## hydroxylated monoclinic ZrO2 (-111) facet with 4.5 μ-OH groups per nm², surface Zr atom (bonded to 6 O, and to Br of the adsorbate; 1.5 Å below the adsorbate-free surface's top heavy atom; one of 2 alike) beside intact adsorbed HfBr4, adsorbed at a surface density of 0.75 × 10¹⁴ per cm²
HSE06 ΔSCF on r2SCAN+rVV10 geometries results
remark: its lab check passed, but had no case like this; a bond of the surface opens; less sure for a transition metal in a compound
core-level Zr 3d5/2 binding-energy shift (relative to the substrate's own line): 0.12 eV

## β-Si3N4(0001) with 6.0 NH2 and 6.0 NH per nm², Zr atom (in a molecule with no bond to the surface; bonded to 3 N and 5 C) of intact adsorbed ZrCp(NMe2)3, coverage 0.67 per nm²
HSE06 ΔSCF on r2SCAN+rVV10 geometries results
remark: not checked against measurements; less sure for a transition metal in a compound
core-level Zr 3d5/2 binding-energy shift (relative to Zr bonded to 3 N and 5 C in gaseous ZrCp(NMe2)3): -0.53 eV

## hydroxylated monoclinic HfO2(-111), with 2.3 terminal OH, 2.3 bridging OH and 2.3 H2O per nm², Zr atom (in C6H18N3Zr; bonded to 3 N, and to 2 O of the surface) of the adsorbed product of the step O-H* + Zr(NMe2)4 → O-Zr(NMe2)3* + HNMe2, coverage 0.76 per nm²
r2SCAN ΔSCF on r2SCAN+rVV10 geometries results
remark: not checked against measurements; the product may have lower forms; less sure for a transition metal in a compound
core-level Zr 3d5/2 binding-energy shift (relative to Zr bonded to 4 N in gaseous Zr(NMe2)4): 0.70 eV
initial-state part of the Zr 3d5/2 shift (relative to Zr bonded to 4 N in gaseous Zr(NMe2)4): 1.56 eV
final-state (screening) part of the Zr 3d5/2 shift (relative to Zr bonded to 4 N in gaseous Zr(NMe2)4): -0.86 eV